| Crystal | Space group | Case | Theory | Remark | Result |
|---|---|---|---|---|---|
| orthorhombic ordered Mg0.5Zn0.5O | Pmc2_1 | Cd substitutional on Mg, ordered phase of the alloy | r2SCAN with HSE06 band edges | - | highest stable charge 1 e; lowest stable charge 0.00 e |
| B3 AlAs | - | O substitutional on As, spin state with total moment 0 μB for defect charge +1 and 1 μB for defect charge 0 | HSE06 | such energies were too low in their lab check | vertical emission energy if radiative (electron capture at charge +1) 0.30 eV; vertical photoionization energy (electron release from charge 0) 1.20 eV; vertical emission energy if radiative (hole capture at charge 0) 0.88 eV; vertical photoionization energy (hole release from charge +1) 1.79 eV |
| reaction Ir(EtCp)(cod)* → Ir(cyclo[C(CHCH3)CHCHCHCH])(cod)* + H* on Ir(211) precovered with 7.7 NH per nm² | - | 1.82 nm² cell, cod: 1,5-cyclooctadiene | r2SCAN+rVV10//rev-vdW-DF2 | the same calculation in rev-vdW-DF2 missed its lab check on clean surfaces' barriers | energy of the transition state relative to the gas-phase reactant 0.05 eV |
| PH3 adsorbed on bare TaC(100) | - | coverage 0.78 per nm², intact | vdW-DF2 | - | shortest bond from adsorbate P to surface Ta 2.71 Å |
| BSG (Si30B8O72, B:Si = 4:15) | - | reaction Si-O + NH3 → Si-NH2 + H-O of one molecule with one Si-O bond, minimum encountered when sampling such bonds | r2SCAN+rVV10 | barely checked against measurements; the glass is a bond-switching model; probably about 0.2 eV too low, to judge by coupled cluster on molecules | transition-state energy (relative to the free gas and the empty glass) 0.27 eV |
| Sr- and W-codoped o-Hf0.5Zr0.5O2 (Pca2₁), Sr at 3.12% and W at 3.12% of the cation sublattice | - | zero stress, single Hf15Zr15SrWO64 SQS, homogeneous polarization switching via the tetragonal phase | r2SCAN+rVV10 | this method missed its lab check; probably an upper bound; real films switch at far lower fields | intrinsic coercive field from the path's steepest slope (forward) 10.2 MV/cm; intrinsic coercive field from the path's steepest slope (backward) 10.4 MV/cm |
| amorphous ternary oxide containing indium and zinc in a mole ratio of 1 to 1 | - | O atom (bonded to 1 In and 3 Zn; 3.26 Å from the defect) at interstitial H (charge -1; as a hydroxyl; nearest metals Zn at 2.3 Å, Zn at 2.5 Å, In at 2.8 Å, Zn at 3.3 Å and In at 3.3 Å) | LAK on r2SCAN geometries | such values missed their lab check; a learned potential made the glass; it may ionize in a larger cell; metals trap two of the electrons, and in HSE06 such forms are almost never as stable as charge +1; the sign means little, as η is near 1 | quadrupole coupling C_Q of ¹⁷O -1.74 MHz |
| monoclinic HfO2 | P2_1/c | pair made of a F interstitial defect and a Ti substitutional on Hf, q = -1 | r2SCAN | such values missed their lab check, which had only other elements | initial-state Hf 4f binding-energy shift from the perfect crystal (one atom 2.2 Å from the defect's centre) 0.21 eV; initial-state Hf 4f binding-energy shift from the perfect crystal (one atom 2.3 Å from the defect's centre) 0.01 eV; initial-state Hf 4f binding-energy shift from the perfect crystal (one atom 3.7 Å from the defect's centre) -0.13 eV; initial-state Hf 4f binding-energy shift from the perfect crystal (one atom 5.3 Å from the defect's centre) -0.27 eV |
| hexagonal Ta2AlC | P6_3/mmc | interstitial Re diffusion | RPBE on r2SCAN geometries | not checked against measurements | migration barrier (within the (001) plane) 1.08 eV; upper bound on the migration barrier (in all three dimensions) 8.31 eV; solution energy at the highest saddle (against bulk Re) 3.32 eV |
| B4 ZnO | - | Pd substitutional on Zn, charge -1, spin 1/2, about Cs symmetry, nucleus: O with 3 Zn at 1.90 to 1.91 Å, 2.61 Å from the atom with the most spin | r2SCAN on HSE06 geometries | - | quadrupole coupling eQVzz/h of ¹⁷O 2.94 MHz; net spin on the atom (in its Voronoi cell) 0.005 electrons |
| Au at the coincidence interface of Mo(110) with TiN(001) | - | one solute atom per 0.84 nm², matched at 12:10 surface cells, rotated by 26.2°, TiN strained by -1.9% and -4.1% | RPBE | the same calculation in r2SCAN missed its lab check; an idealized interface, with no sites tried inside the TiN; the fracture surfaces are metastable | Rice-Wang change in the work of separation per solute atom (negative if embrittling) (solute on the TiN fracture surface) 0.30 eV |
| GaF3(01-12) at its fivefold site | - | ligand transfer F* + SiCl2(CH3)2 → Cl* + SiFCl(CH3)2, which hands Cl to a top Ga atom (originally bonded to 5 F), 2.01 nm² cell | RPBE//r2SCAN+rVV10 | not checked against measurements | energy of the most strongly bound state found (relative to the separated reactants) -0.75 eV |